Computed values

With RPBE, we obtain for interstitial F in TiSi2 (Fddd) (with a the shortest axis and c the longest) (remark: not checked against measurements; a host atom left its site as it relaxed) a formation energy relative to that of F's most stable site (extreme Ti-rich limit, where a native defect costs no energy) of 1.32 eV, a formation energy relative to that of F's most stable site (extreme Si-rich limit, where a native defect costs no energy) of 1.34 eV and a formation energy relative to that of F's most stable site (chemical potentials midway between their two extremes) of 0.48 eV.

Calculations on the point defect F(i) in CuAl2 (I4/mcm, no. 140) with GGA-PBEsol (remark: not checked against measurements) yield a formation energy relative to that of F's most stable site (extreme Cu-rich limit, where a native defect costs no energy) of 0.00 eV, a formation energy relative to that of F's most stable site (extreme Al-rich limit, where a native defect costs no energy) of 0.00 eV and a formation energy relative to that of F's most stable site (chemical potentials midway between their two extremes) of 0.00 eV.

Calculations on the point defect F(Si) in NiSi (Pnma, no. 62) with RPBE (remark: not checked against measurements) yield a formation energy relative to that of F's most stable site (extreme Ni-rich limit, where a native defect costs no energy) of 0.00 eV, a formation energy relative to that of F's most stable site (extreme Si-rich limit, where a native defect costs no energy) of 1.87 eV and a formation energy relative to that of F's most stable site (chemical potentials midway between their two extremes) of 0.00 eV.

Calculations on off-center F on the Co site in CoSi (P213, no. 198) with r²SCAN (remark: not checked against measurements) yield a formation energy relative to that of F's most stable site (extreme Co-rich limit, where a native defect costs no energy) of 1.44 eV, a formation energy relative to that of F's most stable site (extreme Si-rich limit, where a native defect costs no energy) of 0.00 eV and a formation energy relative to that of F's most stable site (chemical potentials midway between their two extremes) of 0.00 eV.